## Ti2InN [R3m, no. 160]
revTPSS results
DOS near EF (about ±0.2 eV): 0.568 states/eV per atom
average band velocity magnitude at EF: 2.704 10⁵ m/s

## V2MoSn [Ama2, no. 40]
DFT-LDA results
remark: doubtful: the average over energy may be far from the value at the Fermi level itself, and can even change the other way
DOS near EF (about ±0.2 eV): 0.663 states/eV per atom